First-principles data

compound; case; theory; total number of gauche linkages in the tails [per cell]; average number of molecule–surface bonds [per molecule]; avg. bond length, adsorbate O to substrate Mo [Å]
bare Mo(110) substrate; ordered monolayer of the phosphonic acid C11H23O3P (R-PO(OH)2 → RPO3H* + ½ H2, R = undec-10-enyl), molecules packed at 4.09 per nm², 2 to a cell; rev-vdW-DF2; 0; 3; 2.28